First-principles data

LAK run on GeTi2C2Sn [P3m1] finished: DOS near E_F (about ±0.2 eV) = 0.345 states/eV per atom